{"compound": "overall ALD reaction Mo(CH2CHCH2)4(g) + 2 CH3CH(CH3)OH(g) → Mo(s) + 2 CH3C(CH3)O(g) + 4 CH3CHCH2(g)", "method": "RPBE//rev-vdW-DF2", "remark": "this method missed its lab check, putting depositions too far uphill", "electronic reaction energy [eV]": -2.18, "reaction free energy with each gas at 1 bar (200 °C) [eV]": -5.53, "reaction free energy with each gas at 1 bar (300 °C) [eV]": -6.17, "reaction free energy with each gas at 1 bar (400 °C) [eV]": -6.80}
{"compound": "reaction of RhH(PF3)4(g) with 1/8 (CH3)3CNH2(g) to give Rh(s), 4 PF3(g), 1/2 CH4(g) and 1/8 NH3(g)", "method": "r2SCAN+rVV10//rev-vdW-DF2", "remark": "this method missed its lab check, putting depositions too far uphill", "electronic reaction energy [eV]": 2.41, "reaction free energy with each gas at 1 bar (200 °C) [eV]": -0.38, "reaction free energy with each gas at 1 bar (300 °C) [eV]": -0.92, "reaction free energy with each gas at 1 bar (400 °C) [eV]": -1.44}
{"compound": "reaction Ru(PhEt)(chd)(g) → Ru(s) + 5/6 cyclo[C(CHCH2)CHCHCHCHCH](g) + C6H6(g) + 4/3 CH4(g)", "system": "PhEt: ethylbenzene, chd: 1,3-cyclohexadiene", "method": "r2SCAN+rVV10//rev-vdW-DF2", "remark": "this method missed its lab check, putting depositions too far uphill", "electronic reaction energy [eV]": -0.96, "reaction free energy with each gas at 1 bar (200 °C) [eV]": -2.77, "reaction free energy with each gas at 1 bar (300 °C) [eV]": -3.12, "reaction free energy with each gas at 1 bar (400 °C) [eV]": -3.46}
{"compound": "the reaction Ir(C2H4)2Cp(g) + 25/4 O2(g) → Ir(s) + 2 C2H4(g) + 5 CO2(g) + 5/2 H2O(g)", "method": "RPBE//rev-vdW-DF2", "remark": "this method missed its lab check, putting depositions too far uphill", "electronic reaction energy [eV]": -26.25, "reaction free energy with each gas at 1 bar (200 °C) [eV]": -27.65, "reaction free energy with each gas at 1 bar (300 °C) [eV]": -27.96, "reaction free energy with each gas at 1 bar (400 °C) [eV]": -28.27}